First-principles data

With hybrid DFT (HSE06), we obtain for Cs2NaGaP2 in #72 a calculated Eg (direct) of 2.19 eV and a calculated band gap with SOC of 2.15 eV.
Calculations on Sc3TiO6 in #206 with DFT (r2SCAN) (remark: the magnetic order is undecided) yield a total magnetic moment per atom of 0.1 μ_B/atom.
With DFT (r2SCAN), we obtain for Ir2Zn5 in #15 a shear modulus G of 48 GPa and a modulus of elasticity of 129 GPa.
Calculations on LiIn(CO3)2 in #148 with DFT (r2SCAN) yield a calculated density of 4.05 g cm⁻³, a formation energy with respect to competing phases of -70 meV per atom and an E_coh per atom of 5.38 eV atom⁻¹.
Calculations on Mg23Zn8FeTe32 in P-42m with r2SCAN+rVV10 yield a bulk modulus B of 42 GPa.
Calculations on the Li5AlCl8(010) surface in #65 with band alignment in G0W0 (on r2SCAN's bands) yield an ionisation potential of the most stable crystal face from one-shot GW of 9.78 eV and a one-shot GW electron affinity at the most stable facet of 1.05 eV.
With DFT (r2SCAN), we obtain for Bi3InS6 in #160 (remark: with spin-orbit coupling) a formation energy with respect to competing phases of 43 meV per atom.
Calculations on KLaSi(CN2)4 in #18 with evGW0 from r2SCAN yield a minimum direct band gap (evGW0) of 7.40 eV.